Compound, Theory, Mean carrier speed at the Fermi energy [10⁵ m/s]
WC-type vanadium(III) nitride, LDA+SOC, 2.380